Computed values

A N substitutional on O (N_O) in Li6UO6 (space group R-3m, #166) (site fraction 1/24) was studied in PBEsol, where its cell parameter a equals 8.360 Å, its lattice constant c equals 7.361 Å, its avg. dopant–NN distance (5 neighbors) equals 2.025 Å and its relative change in mean atomic volume equals 0.117 %. Within HSE06, a N substitutional on O (N_O) (2-fold site) in NaBiHf2O6 (space group R3, #146) (site fraction 1/18) is found to have a cell parameter a of 5.688 Å, a lattice constant c of 14.40 Å, an avg. dopant–NN distance (2 neighbors) of 2.145 Å and a relative change in mean atomic volume of 0.028 %. Within r²SCAN, Ru3Cu8 (space group C2/m, #12) is found to have a cell parameter a of 8.142 Å, a b lattice parameter of 3.696 Å and a lattice constant c of 9.315 Å. As substituting for Si (8-fold site) in Hf5Si4 (space group P63/mcm) (4.17% As) was studied in r²SCAN, where its cell parameter a equals 8.115 Å, its lattice constant c equals 5.568 Å, its avg. dopant–NN distance (8 neighbors) equals 2.690 Å and its relative change in mean atomic volume equals 0.313 %. HfFe4Al (space group F-43m) was studied in PBEsol, where its cell parameter a equals 6.719 Å. Within rVV10, Nb2WReSe8 (space group Pmm2, #25) is found to have a cell parameter a of 3.455 Å, a b lattice parameter of 12.82 Å and a lattice constant c of 5.923 Å. KAlS2 (space group C2) was studied in r²SCAN, where its cell parameter a equals 12.13 Å, its b lattice parameter equals 7.035 Å and its lattice constant c equals 5.827 Å. Within r²SCAN, Pb4SnS4Se (space group C2/m, #12) is found to have a cell parameter a of 7.328 Å, a b lattice parameter of 4.231 Å and a lattice constant c of 17.45 Å.